Computed values

1. Ge(100)-(2×1), with one SH and one H on each dimer, and every SH on the same side of the row, band of the Ge-S stretch of SH bonded to Ge (mixed with the motion of the slab's own bonds; 4 modes per cell), 1.3 nm² cell: r2SCAN+rVV10 average interatomic distance in the bonds that stretch 2.247 Å, Cartesian interatomic force constant along the bond 10.2 eV/Å²
2. β-Si3N4(0001) with NH2 and NH coverages of 6.0 and 6.0 nm⁻², band of the antisymmetric N-H stretch of weakly hydrogen-bonded NH2 bonded to Si (one mode per cell) at the reacting site after the step N-H* + SiMe2(NMe2)2 → N-SiMe2(NMe2)* + HNMe2, in-plane cell area of 1.5 nm²: DFT (PBEsol) (remark: the product may have lower forms) average interatomic distance in the bonds that stretch 1.020 Å
3. bare Si(001)-2×1, band of the Si-H stretch of SiH bonded to two Cl and Si (one mode per cell) at the reacting site after the step SiH2Cl2(g) → SiHCl2* + H* (at the two atoms of one dimer (bare Si and bare Si)), in-plane cell area of 2.4 nm²: rev-vdW-DF2 (remark: the product may have lower forms) average interatomic distance in the bonds that stretch 1.495 Å
4. α-cristobalite SiO2(101) slab bearing 4.9 NH2 per square nanometer of surface, band of the antisymmetric N-H stretch of NH2 bonded to Hf and Si (one mode per cell) at the reacting site after the step N-H* + HfCl4 → N-HfCl3* + HCl, in-plane cell area of 1.6 nm²: rev-vdW-DF2 (remark: one of several forms of this termination; the product may have lower forms) average interatomic distance in the bonds that stretch 1.029 Å
5. hydroxylated m-HfO2(001) surface at a bridging OH coverage of 7.6 nm⁻², band of the O-H stretch of OH bonded to three Hf (one mode per cell) at the reacting site after the step O-H* + HfCl4 → O-HfCl3* + HCl, in-plane cell area of 1.1 nm²: r2SCAN+rVV10 (remark: the product may have lower forms) average interatomic distance in the bonds that stretch 0.966 Å, Cartesian interatomic force constant along the bond 47.2 eV/Å²
6. adsorbate-free Ru(0001), band of the O-H stretch of OH bonded to three Ru (one mode per cell) at the reacting site after the step H2O → OH* + H* (H2O dissociates at a bond to H), in-plane cell area of 1.0 nm²: rev-vdW-DF2 (remark: the product may have lower forms) average interatomic distance in the bonds that stretch 0.975 Å
7. hydroxylated α-Al2O3(0001), with 15.3 bridging OH per nm², band of the O-H stretch of OH bonded to two Al (the higher in wavenumber of 2 such; 3 modes per cell) at the reacting site before the step O-H* + MoCl5 → O-MoCl4* + HCl, 1.4 nm² cell: DFT (PBEsol) average interatomic distance in the bonds that stretch 0.968 Å